First-principles data

Task: estimate the hybrid DFT (HSE06) result for CuAuSiTe3 (space group Cc).
Answer: calculated band gap 0.52 eV

Task: estimate the hybrid DFT (HSE06) result for CaLaAs2 (space group P63/mmc).
Answer: calculated band gap 0.77 eV

Task: estimate the DD-r2SCANH with spin-orbit coupling result for ThZrSe6 (space group Pm).
Answer: calculated band gap 1.69 eV

Q: What does DD-RSH-CAM with spin-orbit coupling give for CuCdBS3 (space group Cc)?
A: The calculated band gap is 3.29 eV.

As measured, BaCeO3 (Pnma) has an optical gap of 3.1 eV (powder, onset of absorption edge, air-annealed, optical transmission).
Task: estimate the hybrid DFT (HSE06) result for rhombohedral BaCeO3 (space group R-3c).
Answer: calculated band gap 4.13 eV

Q: What does DD-RSH-CAM with spin-orbit coupling give for Hg2Ga4GeSiP8 (space group Pm)?
A: The calculated band gap is 1.95 eV.

Q: What does hybrid DFT (HSE06) give for sodium peroxide (space group P63/mmc)?
A: The calculated band gap is 3.77 eV.

In experiments on ZnO (P63mc), the band gap is 3.2 eV (wurtzite).
Q: What does hybrid DFT (HSE06) give for zinc(II) oxide?
A: The calculated band gap is 2.51 eV.

Q: What does hybrid DFT (HSE06) give for Be3SiAs2Po2 (space group P-4m2)?
A: The calculated band gap is 0.95 eV.

Q: What does hybrid DFT (HSE06) give for potassium triselenide (space group Immm)?
A: The calculated band gap is 1.42 eV.

Task: estimate the hybrid DFT (HSE06) result for GaAlI4 (space group Pna21).
Answer: calculated band gap 3.63 eV

Q: What does r2SCAN+rVV10 give for rhombohedral neodymium oxyfluoride (remark: 4f levels left out)?
A: The calculated band gap is 4.91 eV.